Calculated properties

TaRuGe [P-6m2] / WC (remark: without LO-TO splitting) / highest Γ-point phonon frequency: 283 cm-1
MoSi2-type Cr$_2$Al, uniaxial strain ε = -2% along [100] / r²SCAN+rVV10 / mean density of states in a window of roughly ±0.2 eV centred on E$_F$: 0.776 states/eV per atom / average Fermi velocity: 3.042 10⁵ m/s / elastic strain energy: 5.054 meV per atom / applied uniaxial stress (σ > 0 for tension): -6.748 GPa
CrMo$_7$ [P4/mmm, tetragonal] / PET-OMat-S (machine-learned potential) / lowest q = 0 optical phonon frequency ν$_{opt}$ (minus sign if imaginary): 137.5 cm-1
ZrW$_2$ [P6$_3$/mmc, hexagonal] / BEEF-vdW / mean density of states in a window of roughly ±0.4 eV centred on E$_F$: 0.593 states/eV per atom
NbSiC$_2$ [R3m, rhombohedral], lattice parameters set to TiSiC$_2$ values / r²SCAN / average nearest-neighbor distance: 1.926 Å / ⟨d⟩ from the Nb site to its 4 NNs: 2.047 Å
ScGe2BiTe5 [R3m] / LDA / theoretical electronic band gap: 0.0 eV
ScTiPbN [P$\bar{3}$m1, trigonal] / HSE06 / theoretical electronic band gap: 0.0 eV
Sn2Pb5Si [Pmm2] / LAK / mean density of states in a window of roughly ±0.2 eV centred on E$_F$: 0.197 states/eV per atom
Hf$_2$B$_3$ [Cmcm, orthorhombic] / PET-OMat-S (machine-learned potential) / lowest q = 0 optical phonon frequency ν$_{opt}$ (minus sign if imaginary): 120.2 cm-1
LiMn$_3$C [Pm$\bar{3}$m, cubic] / PBEsol (remark: without LO-TO splitting) / highest Γ-point phonon frequency: 753 cm-1
FrKGaAgCl$_6$ [F$\bar{4}$3m, cubic] / RS-DDH / E$_{onset}$ (α = 10 μm⁻¹): 4.999 eV / optical reflectivity at a wavelength of 589 nm: 8.345 % / optical constant n at 589 nm: 1.812 / k (589 nm): 0.000 / optical constant n at 193 nm: 1.826 / k (193 nm): 0.206
Mn2CoSn [F-43m], at 15 GPa / r²SCAN / cell volume per atom: 14 Å3/atom
C$_2$H$_{10}$N$_2$OTe$_3$W [P2$_1$/c, monoclinic] / rVV10 / m$_e$*: 2.02 m_e
rutile VO$_2$, uniaxial strain ε = -2.4% along [110] / vdW-DF-cx / mean density of states in a window of roughly ±0.2 eV centred on E$_F$: 0.515 states/eV per atom / spin polarisation of the electronic states near the Fermi level: 96.33 % / maximum local spin moment: 1.030 μ_B
Rb$_2$PbHfSe$_4$ [P1, triclinic] / r²SCAN / theoretical electronic band gap: 1.2 eV
VTaFe4 [F-43m] / r²SCAN / mass per unit volume: 9.713 g/cm3 / average nearest-neighbor distance: 2.528 Å / unit cell dimension a: 6.777 Å / ⟨d⟩ from the Ta site to its 16 NNs: 2.842 Å